ordered Ba0.75Sr0.25Si2 [#155] by PBEsol -> lattice constant a 9.367 Å, lattice constant c 11.56 Å
rock salt indium nitride (110) surface, film 11.5 angstroms in thickness by PBEsol -> density of states within about 0.2 eV of the Fermi level 0.172 states/eV per atom
SnSi2CGe2 [Imm2], (100) surface, 3.6 Å film by PBE -> electron affinity 3.95 eV
AlGa3As3Sb (11-20) surface [#156], film 4.1 angstroms in thickness by PBE -> mean distance to the nearest neighbour 2.462 Å, distance between the film's outermost nuclei 2.961 Å, shortest distance between two atoms 2.428 Å
ordered Mg0.6Zn0.4O (010) surface [#71], film 6.4 angstroms in thickness by PBE+D3(BJ) (remark: doubtful: it includes the strain energy of another functional's geometry) -> surface energy 1.22 J/m²
ordered Sn0.75Si0.25S2, Bi incorporated on the Sn sublattice (site 2 of 2) in a sheet, sublattice concentration 1/6 by PBEsol -> computed widest gap near the Fermi level 0.820 eV, computed gap between filled and empty levels 0.000 eV
Ga3PdLa (100) surface [#119], film 4.2 angstroms in thickness by LDA -> mean distance to the nearest neighbour 2.573 Å, distance between the film's outermost nuclei 2.760 Å, shortest distance between two atoms 2.444 Å
Cu2AgCo (11-20) surface [#187], film 6.5 angstroms in thickness by PBEsol -> work function 4.48 eV
AgCuMg [#74] by PET-OMat-S (machine-learned potential) -> shear modulus (Hill average) 27.87 GPa, Young's modulus (Hill average) 74.69 GPa, highest zone-centre vibration of the computed cell 274.2 cm⁻¹, Poisson's ratio (Hill average) 0.340, longitudinal speed of sound in a polycrystal 4.244 km/s, transverse speed of sound in a polycrystal 2.090 km/s
Sn6Cu2Au3Co [#164] by PET-OMat-S (machine-learned potential) -> bulk modulus 79 GPa
Al4Co3 (010) surface [#8], film 4.1 angstroms in thickness by PBEsol -> mean distance to the nearest neighbour 2.347 Å, distance between the film's outermost nuclei 2.918 Å, shortest distance between two atoms 2.232 Å
α-quartz GeO2 [P3121], (0001) surface, 13.3 Å film by r²SCAN+SOC -> electron affinity 4.81 eV